Computed values

Task: estimate the transition-state theory on ωB97M-V//r²SCAN+rVV10 result for bis(ethylcyclopentadienyl)ruthenium adsorbed on a full inhibitor layer of butanoic acid (bound by nPrCOOH + OH* → C4H7O2* + H2O; 3.4 per nm²), less one molecule per cell, on amorphous SiO2 with 4.1 OH per nm² (1.45 nm² cell) (remark: not checked against measurements; one patch of a glass that a learned potential made; the slab has a lower form; with estimated vibrations).
Answer: Arrhenius activation energy of molecular desorption (250 °C) 0.80 eV, log10 of the rate constant of molecular desorption in s⁻¹ (150 °C) 8.7, log10 of the rate constant of molecular desorption in s⁻¹ (250 °C) 10.5 and log10 of the rate constant of molecular desorption in s⁻¹ (350 °C) 11.8

Q: What does transition-state theory on r²SCAN+rVV10 give for tetraisopropoxohafnium adsorbed on non-crystalline Ta<sub>2</sub>O<sub>5</sub> with 4.7 surface OH groups per square nanometer (1.27 nm² cell) (remark: not checked against measurements; one patch of a glass that a learned potential made; the adsorbed molecule has a nearly broken bond; the slab has a lower form)?
A: The Arrhenius activation energy of molecular desorption (250 °C) is 2.87 eV, the log10 of the prefactor of molecular desorption in s⁻¹ (250 °C) is 25.0, the log10 of the rate constant of molecular desorption in s⁻¹ (150 °C) is -9.2, the log10 of the rate constant of molecular desorption in s⁻¹ (250 °C) is -2.7, the log10 of the rate constant of molecular desorption in s⁻¹ (350 °C) is 1.8 and the log10 of the rate constant of molecular desorption in s⁻¹ (450 °C) is 5.0.

Q: What does transition-state theory on optB88-vdW//r²SCAN+rVV10 give for bis(ethylcyclopentadienyl)ruthenium adsorbed on a full inhibitor layer of bis(dimethylamino)dimethylsilane (bound by SiMe2(NMe2)2 + H* → SiC4H12N* + C2H7N; 1.8 per nm²), less one molecule per cell, on non-crystalline Al<sub>2</sub>O<sub>3</sub> with 7.2 surface OH groups per square nanometer (1.11 nm² cell) (remark: not checked against measurements; one patch of a glass that a learned potential made; the slab has a lower form; with estimated vibrations)?
A: The Arrhenius activation energy of molecular desorption (250 °C) is 1.32 eV, the log10 of the rate constant of molecular desorption in s⁻¹ (150 °C) is 2.5, the log10 of the rate constant of molecular desorption in s⁻¹ (250 °C) is 5.5 and the log10 of the rate constant of molecular desorption in s⁻¹ (350 °C) is 7.5.

Q: What does transition-state theory on optB88-vdW//r²SCAN+rVV10 give for HCOOH adsorbed on clean W(110) surface (1.13 nm² cell) (remark: not checked against measurements)?
A: The Arrhenius activation energy of molecular desorption (250 °C) is 1.73 eV, the log10 of the rate constant of molecular desorption in s⁻¹ (150 °C) is -2.3, the log10 of the rate constant of molecular desorption in s⁻¹ (250 °C) is 1.7, the log10 of the rate constant of molecular desorption in s⁻¹ (350 °C) is 4.3 and the log10 of the rate constant of molecular desorption in s⁻¹ (450 °C) is 6.2.

Q: What does transition-state theory on ωB97M-V//r²SCAN+rVV10 give for SiH4 adsorbed on Si(100)-(2×1):Cl with one Cl per dimer atom (1.18 nm² cell) (remark: not checked against measurements)?
A: The Arrhenius activation energy of molecular desorption (250 °C) is 0.03 eV, the log10 of the rate constant of molecular desorption in s⁻¹ (150 °C) is 12.6, the log10 of the rate constant of molecular desorption in s⁻¹ (250 °C) is 12.7, the log10 of the rate constant of molecular desorption in s⁻¹ (350 °C) is 12.7 and the log10 of the rate constant of molecular desorption in s⁻¹ (450 °C) is 12.7.

Q: What does transition-state theory on optB88-vdW//r²SCAN+rVV10 give for MoCl5 adsorbed on a full inhibitor layer of pyrrole (bound by pyrrole → C4H4N* + ½ H2; 3.9 per nm²), less one molecule per cell, on TiN(100) (clean surface) (1.78 nm² cell) (remark: not checked against measurements; with estimated vibrations)?
A: The Arrhenius activation energy of molecular desorption (400 °C) is 2.41 eV, the log10 of the rate constant of molecular desorption in s⁻¹ (250 °C) is -3.9, the log10 of the rate constant of molecular desorption in s⁻¹ (400 °C) is 1.3 and the log10 of the rate constant of molecular desorption in s⁻¹ (550 °C) is 4.5.

Q: What does transition-state theory on r²SCAN+rVV10 give for methoxytrimethylsilane adsorbed on bare Cu(111) (0.88 nm² cell)?
A: The Arrhenius activation energy of molecular desorption (250 °C) is 0.61 eV, the log10 of the prefactor of molecular desorption in s⁻¹ (250 °C) is 17.2, the log10 of the rate constant of molecular desorption in s⁻¹ (150 °C) is 9.9, the log10 of the rate constant of molecular desorption in s⁻¹ (250 °C) is 11.3, the log10 of the rate constant of molecular desorption in s⁻¹ (350 °C) is 12.2 and the log10 of the rate constant of molecular desorption in s⁻¹ (450 °C) is 12.9.

Q: What does transition-state theory on rev-vdW-DF2//r²SCAN+rVV10 give for WCl5 adsorbed on a-Si<sub>3</sub>N<sub>4</sub> with 4.3 NH<sub>2</sub>/nm² and 4.3 NH/nm² (1.16 nm² cell) (remark: not checked against measurements; includes a surface proton's move; one patch of a glass that a learned potential made; the slab has a lower form)?
A: The Arrhenius activation energy of molecular desorption (250 °C) is 1.99 eV, the log10 of the rate constant of molecular desorption in s⁻¹ (150 °C) is -4.9, the log10 of the rate constant of molecular desorption in s⁻¹ (250 °C) is -0.3, the log10 of the rate constant of molecular desorption in s⁻¹ (350 °C) is 2.7 and the log10 of the rate constant of molecular desorption in s⁻¹ (450 °C) is 4.9.

Q: What does transition-state theory on r²SCAN+rVV10 give for MoO2Cl2 adsorbed on a full inhibitor layer of aniline (bound by aniline + OH* → C6H6N* + H2O; 4.2 per nm²), less one molecule per cell, on non-crystalline HfO<sub>2</sub> with 6.7 surface OH groups per square nanometer (1.19 nm² cell) (remark: not checked against measurements; one patch of a glass that a learned potential made; the adsorbed precursor has a lower state, perhaps behind a barrier; with estimated vibrations)?
A: The Arrhenius activation energy of molecular desorption (400 °C) is 1.28 eV, the log10 of the prefactor of molecular desorption in s⁻¹ (400 °C) is 18.3, the log10 of the rate constant of molecular desorption in s⁻¹ (250 °C) is 6.0, the log10 of the rate constant of molecular desorption in s⁻¹ (400 °C) is 8.7 and the log10 of the rate constant of molecular desorption in s⁻¹ (550 °C) is 10.5.

Q: What does transition-state theory on r²SCAN+rVV10 give for HfCl4 adsorbed on a full inhibitor layer of benzenethiol (bound by PhSH → C6H5* + S* + ½ H2; 1.9 per nm²) on clean Ru(0001) surface (1.57 nm² cell) (remark: not checked against measurements; the inhibitors move aside, over an unknown barrier; with estimated vibrations)?
A: The Arrhenius activation energy of molecular desorption (250 °C) is 0.72 eV, the log10 of the prefactor of molecular desorption in s⁻¹ (250 °C) is 17.6, the log10 of the rate constant of molecular desorption in s⁻¹ (150 °C) is 9.0, the log10 of the rate constant of molecular desorption in s⁻¹ (250 °C) is 10.7 and the log10 of the rate constant of molecular desorption in s⁻¹ (350 °C) is 11.8.

Task: estimate the transition-state theory on r²SCAN+rVV10 result for butylphosphonic acid adsorbed on model native oxide of Mo: a-MoO<sub>3</sub>, 4.1 OH nm⁻² (1.46 nm² cell) (remark: not checked against measurements; one patch of a glass that a learned potential made).
Answer: Arrhenius activation energy of molecular desorption (250 °C) 1.74 eV, log10 of the prefactor of molecular desorption in s⁻¹ (250 °C) 20.1, log10 of the rate constant of molecular desorption in s⁻¹ (150 °C) -0.6, log10 of the rate constant of molecular desorption in s⁻¹ (250 °C) 3.4, log10 of the rate constant of molecular desorption in s⁻¹ (350 °C) 6.0 and log10 of the rate constant of molecular desorption in s⁻¹ (450 °C) 8.0

Q: What does transition-state theory on optB88-vdW//r²SCAN+rVV10 give for HfCl4 adsorbed on a full inhibitor layer of aniline (bound by aniline → C6H6N* + ½ H2; 2.6 per nm²), less one molecule per cell, on bare Mo(110) (1.54 nm² cell) (remark: not checked against measurements; with estimated vibrations)?
A: The Arrhenius activation energy of molecular desorption (250 °C) is 2.46 eV, the log10 of the rate constant of molecular desorption in s⁻¹ (150 °C) is -12.2, the log10 of the rate constant of molecular desorption in s⁻¹ (250 °C) is -6.6 and the log10 of the rate constant of molecular desorption in s⁻¹ (350 °C) is -2.8.

Q: What does transition-state theory on r²SCAN+rVV10 give for HfCl4 adsorbed on a full inhibitor layer of (dimethylamino)trimethylsilane (bound by SiMe3(NMe2) → SiC3H9* + C2H6N*; 1.3 per nm²), less one molecule per cell, on pristine C54-TiSi<sub>2</sub>(001) (1.57 nm² cell) (remark: not checked against measurements; the slab has a lower form; with estimated vibrations)?
A: The Arrhenius activation energy of molecular desorption (250 °C) is 3.73 eV, the log10 of the prefactor of molecular desorption in s⁻¹ (250 °C) is 17.6, the log10 of the rate constant of molecular desorption in s⁻¹ (150 °C) is -26.8, the log10 of the rate constant of molecular desorption in s⁻¹ (250 °C) is -18.3 and the log10 of the rate constant of molecular desorption in s⁻¹ (350 °C) is -12.6.

Q: What does transition-state theory on r²SCAN+rVV10 give for (benzene)(1,3-cyclohexadiene)ruthenium adsorbed on amorphous WO<sub>3</sub> with 4.1 OH/nm² (model of the native oxide on W) (1.46 nm² cell) (remark: not checked against measurements; one patch of a glass that a learned potential made)?
A: The Arrhenius activation energy of molecular desorption (250 °C) is 0.85 eV, the log10 of the prefactor of molecular desorption in s⁻¹ (250 °C) is 18.1, the log10 of the rate constant of molecular desorption in s⁻¹ (150 °C) is 7.9, the log10 of the rate constant of molecular desorption in s⁻¹ (250 °C) is 9.8, the log10 of the rate constant of molecular desorption in s⁻¹ (350 °C) is 11.1 and the log10 of the rate constant of molecular desorption in s⁻¹ (450 °C) is 12.1.

Q: What does transition-state theory on optB88-vdW//r²SCAN+rVV10 give for MoCl5 adsorbed on a full inhibitor layer of 3-hexyne (bound by hexyne → C6H9* + ½ H2; 3.0 per nm²), less one molecule per cell, on bare Pt(111) (1.67 nm² cell) (remark: not checked against measurements; with estimated vibrations)?
A: The Arrhenius activation energy of molecular desorption (400 °C) is 1.69 eV, the log10 of the rate constant of molecular desorption in s⁻¹ (250 °C) is 1.9, the log10 of the rate constant of molecular desorption in s⁻¹ (400 °C) is 5.5 and the log10 of the rate constant of molecular desorption in s⁻¹ (550 °C) is 7.8.

Task: estimate the transition-state theory on rev-vdW-DF2//r²SCAN+rVV10 result for butanethiol adsorbed on Si0.5Ge0.5(100), with OH on each dimer's Si and H on its Ge, on alternate sides of the row (1.22 nm² cell) (remark: not checked against measurements; one random arrangement of the alloy).
Answer: Arrhenius activation energy of molecular desorption (250 °C) 0.53 eV, log10 of the rate constant of molecular desorption in s⁻¹ (150 °C) 10.9, log10 of the rate constant of molecular desorption in s⁻¹ (250 °C) 12.2 and log10 of the rate constant of molecular desorption in s⁻¹ (350 °C) 13.0